First-principles data

According to LAK on r²SCAN geometries, a Ga atom (bonded to 4 O; 3.96 Å from the defect) at an O vacancy holding one H (charge -1; as H on metal; the missing O was bonded to 3 In and 1 Ga; nearest metals Ga at 1.5 Å, Zn at 1.9 Å, Ga at 2.2 Å, Zn at 3.2 Å and Ga at 3.3 Å) in amorphous InGaZnO4 (remark: such values missed their lab check; a learned potential made the glass; metals trap two of the electrons, and in HSE06 such forms are almost never as stable as charge +1) has a gallium-71 quadrupolar coupling C_Q of -14.2 MHz.